{"compound": "fluorinated α-Al₂O₃(0001) with 15.3 F/nm²", "system": "ligand transfer F* + SiCl3(CH3) → Cl* + SiFCl2(CH3), which hands Cl to a top Al atom (originally bonded to 3 O and 3 F), 1.37 nm² surface cell", "method": "ωB97M-V//r²SCAN+rVV10", "remark": "r2SCAN+rVV10 missed its lab check on barriers; a higher saddle may lie on the way; a surface atom is also pulled from its site", "ΔE‡ relative to the adsorbed state [eV]": 3.01, "transition-state energy vs. reactants at infinite separation [eV]": 2.65, "reverse activation barrier relative to the adsorbed products [eV]": 1.07, "effective barrier including desorption, defined as the largest rise from any state to a later state [eV]": 3.01}
{"compound": "amorphous indium gallium zinc oxide with an atomic ratio of In:Ga:Zn = 1:3:2", "system": "O atom (bonded to 1 Ga and 2 Zn; to 2 Ga and 2 Zn without the defect; 2.86 Å from the defect) at an O vacancy (charge +2; the missing O was bonded to 3 Ga; nearest metals Ga at 1.7 Å, Ga at 1.9 Å, Zn at 3.1 Å, Zn at 3.3 Å and Ga at 3.4 Å)", "method": "DFT-r2SCAN", "remark": "such values missed their lab check; a learned potential made the glass; includes a lasting rearrangement of the glass", "oxygen-17 quadrupolar coupling C_Q [MHz]": 4.52, "electric field gradient asymmetry parameter": 0.72}
{"compound": "Ru(0001), with a quarter layer of O in hcp hollows (2×2)", "system": "surface Ru atom (bonded to O and 9 Ru, and to Ge of the adsorbate; 1.1 Å below the adsorbate-free surface's top heavy atom) beside reacted GeH4 (split into GeH3 (on Ru) and H (on Ru)), coverage 0.99 per nm²", "method": "RPBE ΔSCF on r²SCAN+rVV10 geometries", "remark": "its lab check passed, but had no case like this; other products may be lower", "Ru 3d5/2 binding energy (referenced to the Fermi level, calibrated to one measured line) [eV]": 280.00, "Ru 3d5/2 core-level shift with respect to the substrate line [eV]": 0.01}
{"compound": "wz-GaN:Li,Ti with 4.17% Li and 8.33% Ti as percentages of all cation sites", "system": "zero external stress, random alloy modelled by one Ga₄₂Ti₄Li₂N₄₈ SQS", "method": "r²SCAN+rVV10", "effective coordination of Ga atoms": 4.0, "mean bond length of gallium atoms [Å]": 1.944, "effective coordination of Ti atoms": 4.0, "mean bond length of titanium atoms [Å]": 1.923, "effective coordination of Li atoms": 3.8, "mean bond length of lithium atoms [Å]": 2.017}
{"compound": "CoGe₂Y", "space_group": "Cmcm, no. 63", "system": "r2SCAN-relaxed structure, c < a < b", "method": "LAK", "Sharvin conductance per unit area through the (111) plane [×10¹⁵ S/m²]": 0.643}
{"compound": "dried a-SiO₂ with strained, exposed Si sites and 1.4 free OH/nm²", "system": "inhibitor layer of butanethiol (bound by BuSH → C4H9S* + H*, opening a bond of the surface), 1.45 nm² supercell", "method": "rev-vdW-DF2//r²SCAN+rVV10", "remark": "r2SCAN+rVV10 missed its lab check on layers' densities and losses; one more molecule would fit; one patch of a glass that a learned potential made; sensitive to the site; the slab has a lower form", "saturation coverage θ_sat (filled until no sites remain or further molecules gain over 1.3 eV less than the first) [molecules per nm²]": 1.4}
{"compound": "TiN(001)/a-SiO₂/TiN(001) (+1.7 O/nm²)", "system": "O atom (bonded to 2 Si at 1.62 to 1.64 Å with an angle of 142°; 3.5 Å into the amorphous SiO2 from the electrode's outer plane) in a stack", "method": "PBEsol ΔSCF on r²SCAN geometries", "remark": "atoms' shifts narrowly missed their lab check; one small model of the interface; the oxide's binding energies are probably too high", "O 1s binding energy relative to the Fermi level, calibrated to one measured line [eV]": 532.74}
{"compound": "the gas-phase ion-pair formation e⁻ + Mo(CO)3(CNMe) → Mo(CO)3⁺ + CNMe⁻ (as loosely held pieces) + e⁻", "system": "CNMe: methyl isocyanide", "method": "B2GP-PLYP-D3(BJ)//ωB97X-D3(BJ)", "remark": "not checked against measurements", "0 K thermochemical threshold energy [eV]": 10.31}